Calculated properties

free-standing (011) slab of antipolar orthorhombic (Pbca) HfO₂ with 5 cation layers, Miller indices referred to a 10.0 × 5.2 × 5.0 Å cell, clean surface
functional: r2SCAN+rVV10
remark: not checked against measurements; it may have no barrier to the lower form; only metastable
mean cation q_Bader (cation layer 1 from the surface, two-face average): 2.58 e
mean cation q_Bader (cation layer 2 from the surface, two-face average): 2.64 e
mean cation q_Bader (cation layer 3 from the surface, two-face average): 2.66 e

unsupported (110) nanosheet comprising 8 cationic layers of orthorhombic Pca21-ZrO₂, polar c axis, coverage of 4 H₂O per 37 Å² on each face
functional: r2SCAN+rVV10
remark: not checked against measurements
mean cation q_Bader (cation layer 1 from the surface, two-face average): 2.70 e
mean cation q_Bader (cation layer 2 from the surface, two-face average): 2.68 e
mean cation q_Bader (cation layer 3 from the surface, two-face average): 2.68 e
mean cation q_Bader (cation layer 4 from the surface, two-face average): 2.68 e

a free-standing (001) film of 6 cation layers cut from non-polar orthorhombic (Pbcn) Hf0.5Zr0.5O2, indexed on a 5.0 × 5.7 × 5.2 Å cell, Hf and Zr in alternate planes, with 2 H2O taken up on each face per 28 Å² cell
functional: r2SCAN+rVV10
remark: not checked against measurements
mean cation q_Bader (cation layer 1 from the surface, two-face average): 2.69 e
mean cation q_Bader (cation layer 2 from the surface, two-face average): 2.68 e
mean cation q_Bader (cation layer 3 from the surface, two-face average): 2.68 e